Simulation summary

PBE0-D3(BJ)//ωB97X-D3(BJ) run on gas-phase DI channel e⁻ + GaBr2I → 2e⁻ + GaBr2⁺ + I (remark: not checked against measurements) finished: thermochemical threshold energy at 0 K = 10.69 eV